At the HSE06 hybrid DFT level, TiAt2 in #164 shows a computed band gap of 2.28 eV.
At the r2SCAN meta-GGA level, MgBi2O4 in #135 shows an energy of formation of -1.76 eV per atom.
According to r2SCAN meta-GGA, K4H5PO16S3 in #1 has a bulk modulus of 27 GPa.
According to r²SCAN+U+rVV10, KV2Br8 in C2/m has a quadrupole coupling size (V) of 4.90 MHz and a highest NQR line (V) of 1.04 MHz.
At the r2SCAN meta-GGA level, Zr2Ru in P4/mmm shows a bulk modulus of 141 GPa.
According to r²SCAN+U, CuBiF6 in #225 has a sizes of spin moments (with spin-orbit coupling, Cu) of 1.12 μB.
At the r²SCAN+U level, TiCeNaO4 in #129 shows an electron mass (in the ab plane) of 0.67 m_e.
According to r2SCAN meta-GGA, Mg3Ni2Sn2 in R-3m has an electrons per atom (filled shells, Ni 3d) of 9.0, a band centre from the Fermi level (filled shells, Ni 3d) of -2.00 eV, an electrons per atom (filled shells, Sn 5s) of 1.6, a band centre from the Fermi level (filled shells, Sn 5s) of -8.13 eV, an electrons per atom (filled shells, Sn 5p) of 3.7 and a band centre from the Fermi level (filled shells, Sn 5p) of -3.44 eV.
At the r²SCAN+U level, MoCdLiF6 in #163 shows a gap slope with pressure of 38.1 meV/GPa, a computed gap slope with log volume of -2.72 eV, a computed least direct gap slope with log volume of -2.72 eV, a log moment slope with log volume of 0.02 and a hydrostatic bulk modulus of 71.3 GPa.
According to r²SCAN+U+rVV10, Cr2MnO8 in #147 has an elastic constant (C11) of 89.6 GPa, an elastic constant (C12) of -8.5 GPa, an elastic constant (C13) of 20.6 GPa, an elastic constant (C33) of 39.6 GPa, an elastic constant (C44) of 25.6 GPa and an elastic constant (C14) of -9.2 GPa.
According to r2SCAN meta-GGA, Rh7Sn3B2 in Cmmm has an absorption of a small sphere in water (400 to 700 nm) of 16 μm²/μm³ and an absorption of a small sphere in water (700 to 1350 nm) of 3.1 μm²/μm³.
According to r²SCAN+rVV10, Bi3SnIn2 in #11 has an electrons per atom (filled shells, In 5s) of 1.3, a band centre from the Fermi level (filled shells, In 5s) of -5.00 eV, an electrons per atom (filled shells, In 5p) of 1.8, an electrons per atom (filled shells, Sn 5s) of 1.5, a band centre from the Fermi level (filled shells, Sn 5s) of -6.81 eV and an electrons per atom (filled shells, Sn 5p) of 2.4.
At the r²SCAN+U level, RaFe2P2O8 in #2 shows a sizes of spin moments (with spin-orbit coupling, Fe) of 3.48 μB.
At the r2SCAN meta-GGA level, Rh2La7Ge2 in #44 shows a resistivity times mean free path along worst axis of 56.0 ×10⁻¹⁶ Ω m² and a spin polarisation of current of 30 %.
According to r2SCAN meta-GGA, Ga5Rh6Hf in #65 has an electrons per atom (filled shells, Hf 5d) of 2.8, a band centre from the Fermi level (filled shells, Hf 5d) of -3.84 eV, an electrons per atom (filled shells, Rh 4d) of 8.4, a band centre from the Fermi level (filled shells, Rh 4d) of -3.16 eV, an electrons per atom (filled shells, Ga 4s) of 1.0 and a band centre from the Fermi level (filled shells, Ga 4s) of -8.07 eV.
At the r2SCAN meta-GGA level, Zn2SiO4-V in Imma shows a hole mass (along a) of 0.60 m_e, a hole mass (along b) of 7.7 m_e and a hole mass (along c) of 15 m_e.
At the r2SCAN meta-GGA level, Co5Ti4Sc in #123 shows a states at the Fermi level of 0.51 per eV per atom.
At the r²SCAN+rVV10 level, C13H15N3O5 in P-1 shows a nearest neighbours (H–O) of 0.98 Å, a nearest neighbours (H–N) of 1.01 Å, a nearest neighbours (C–H) of 1.08 Å, a nearest neighbours (C–O) of 1.25 Å, a nearest neighbours (C–N) of 1.33 Å and a nearest neighbours (C–C) of 1.37 Å.
At the r2SCAN meta-GGA level, InAu2Ba2 in #15 shows a reflectance (450 nm) of 49 %, a reflectance (550 nm) of 62 %, a reflectance (633 nm) of 64 % and a reflectance (650 nm) of 64 %.
At the r²SCAN+rVV10 level, C10H10O4 in #2 shows an electrons per atom (filled shells, C 2p) of 2.7, a band centre from the valence band top (filled shells, C 2p) of -3.88 eV, an electrons per atom (filled shells, H 1s) of 0.6, a band centre from the valence band top (filled shells, H 1s) of -5.57 eV, an electrons per atom (filled shells, O 2p) of 4.7 and a band centre from the valence band top (filled shells, O 2p) of -3.73 eV.
At the r2SCAN meta-GGA level, CuSmP2 in #139 shows a plasma frequency of 5.01 eV, a rms Fermi velocity of 9.63 ×10⁵ m/s, a resistivity times mean free path of 20.6 ×10⁻¹⁶ Ω m², a lowest plasma frequency of 1.27 eV, a highest plasma frequency of 6.07 eV and a resistivity times mean free path along best axis of 14.1 ×10⁻¹⁶ Ω m².
According to r²SCAN+U+rVV10, vivianite (Fe3(PO4)2·8H2O) has a distance to the next valence band of its spin of 0.46 eV and a distance to the valence top of the other spin of 0.00 eV.
At the r2SCAN meta-GGA level, CaVSeO6 in P-31c shows a quadrupole coupling size (O) of 7.75 MHz and a highest NQR line (O) of 2.27 MHz.
According to r2SCAN meta-GGA, hexagonal Sn5Ti6 has a mean interband ε2 from 800 to 2500 nm of 35.